First-principles data

Pd2As2O7 (C2/m) by r2SCAN meta-GGA -> n-type DOS effective mass 4.4 m0, effective density of states in the conduction band at room temperature 2.3e+20 cm^-3, energy offset of the second conduction band from the first 0.95 eV, hole effective mass 4.9 m0, density-of-states mass m_d* for holes 4.6 m0, effective density of states in the valence band at room temperature 2.5e+20 cm^-3
Ca₂Zn₄Al₃ (Cmce) by r2SCAN meta-GGA -> volume per atom 19.0 A^3/atom
YPd₄CuSn₂ (R3̄m) by r2SCAN meta-GGA -> formation enthalpy -0.60 eV per atom
hexagonal Pd₂Ge (P6̄2m) by r2SCAN meta-GGA -> elastic constant C11 223 GPa, elastic constant C12 152 GPa, elastic constant C13 153 GPa, elastic constant C33 172 GPa, elastic constant C44 80.0 GPa
Nb₁₂InSn₃ (Pmmm) by r2SCAN meta-GGA -> computed energy gap 0.00 eV
C14H28MnN6O4S2 (P-1) by r²SCAN+rVV10 -> electron effective mass along a direction 18° from [001] 3.3 m0, electron effective mass at 19° from the normal to the ac plane 5.1 m0, m_e* at 25° from a 13 m0
Hf₂IrGe₂ (C2/m) by r2SCAN meta-GGA -> imaginary dielectric function ε_2 (interband only) at 3 eV 17, imaginary dielectric function ε_2 (interband only) at 5 eV 11
Mg₄Ga₂N (I4₁/amd) by r2SCAN meta-GGA -> per-atom electron population of the occupied Ga(4s) states 1.4, occupied Ga 4s band center relative to the Fermi level -6.30 eV, per-atom electron population of the occupied Ga(4p) states 3.2, occupied Ga 4p band center relative to the Fermi level -2.72 eV, per-atom electron population of the occupied N(2p) states 5.0, occupied N 2p band center relative to the Fermi level -4.11 eV
YPd₇Zn₅ (Imm2) by r2SCAN meta-GGA -> EFG V_zz (Y) 1.66 ×10²¹ V/m², yttrium electric field gradient (EFG) asymmetry parameter 0.47
Sr₂MgPt₄Zn₃ (P4̄m2) by r2SCAN meta-GGA -> G 31.3 GPa, Young's modulus 84.5 GPa, Poisson ratio 0.35, mass per unit volume 9.88 g/cm3, bulk modulus 92.6 GPa, A_U 0.23
SrInSn (P6₃/mmc) by r2SCAN meta-GGA -> elastic constant C11 80.0 GPa, elastic constant C12 30.9 GPa, elastic constant C13 22.9 GPa, elastic constant C33 44.0 GPa, elastic constant C44 30.0 GPa
CsNi(CN)2Cl (I4/mmm) by r2SCAN meta-GGA -> EFG V_zz (N) -5.77 ×10²¹ V/m², nitrogen electric field gradient (EFG) asymmetry parameter 0.18, absolute value of eQV_zz/h at the nitrogen nucleus 2.85 MHz, highest nuclear quadrupole resonance frequency of nitrogen 2.27 MHz, EFG V_zz (Cl) 8.83 ×10²¹ V/m², chlorine electric field gradient (EFG) asymmetry parameter 0.00